triclinic C16H14N2O3 (P-1, no. 2); r2SCAN+rVV10; Bader volume averaged over C sites 10.1 Å^3; Bader volume averaged over H sites 6.2 Å^3; Bader volume averaged over O sites 16.6 Å^3; Bader volume averaged over N sites 12.1 Å^3
monoclinic Ca3Ga4Si2 (C2/m, no. 12); r²SCAN (remark: metallic, and in good metals electrons carry most of the heat); Pugh ratio (K/G) 1.28; speed of longitudinal sound waves 5.64 km s⁻¹; transverse acoustic velocity 3.49 km s⁻¹; average sound velocity 3.85 km s⁻¹; T_D 409 K; minimum phonon thermal conductivity 0.90 W/m-K
tetragonal Li8N2Se (I41md, no. 109); r²SCAN; conduction-band effective mass 0.37 m0
tetragonal BaSr8 (I4/mmm, no. 139); r²SCAN; mean atomic volume 58.5 Å³/atom
G-phase Zr6Ni7Al16; r²SCAN; Bader volume averaged over Zr sites 16.1 Å^3; Bader volume averaged over Ni sites 24.0 Å^3; Bader volume averaged over Al sites 10.6 Å^3
La2SnP (Cmcm); r2SCAN+rVV10; Re(ε) at 633 nm 8.2; imaginary permittivity ε″ at 633 nm 11
monoclinic Ca4Bi2O (P21/m, no. 11); r2SCAN with spin–orbit coupling; valence-band spin splitting Δ_v 0.00 meV; VB spin-splitting coefficient α 0.00 eV Å; conduction band spin-splitting energy 0.00 meV; k-linear conduction-band spin-splitting coefficient 0.00 eV Å
hexagonal ZnIn2S4 (P-3m1); r2SCAN+rVV10; shear modulus of elasticity 16.4 GPa; modulus of elasticity in tension 43.1 GPa; Poisson ratio 0.32; ρ_calc 4.34 g/cm3; bulk modulus B 33.6 GPa; universal anisotropic index 2.9 [experiment: ZnIn2S4 (layered hexagonal): density 4.38 g/cm³]